First-principles data

When YCoAl2 (Cmcm, orthorhombic) (under uniaxial strain of +1.5% in the [100] direction) is calculated with PET-OMat-S (machine-learned potential), the strain energy Es is 0.957 meV/atom and the axial stress under uniaxial loading (tensile positive) is 1.183 GPa.